Simulation summary

Crystal & Symmetry & Theory & Result \\
\hline
ordered SrIn$_{0.25}$Ga$_{0.75}$ & Pmm2, #25 & r2SCAN & nearest-neighbour spacing d(Ga–Ga) 2.60 Å; In–Ga nearest-neighbor distance 2.78 Å; Sr–Ga nearest-neighbor distance 3.34 Å; Sr–In nearest-neighbor distance 3.44 Å \\
CsAuS$_{3}$ & C2/c, #15 & r2SCAN+rVV10 & ΔE$_{hull}$ 0.0 meV/atom; cohesive energy of the solid 3.34 eV per atom; mass density 5.03 g/cm^3; heat of formation with spin-orbit effects included -0.571 eV per atom \\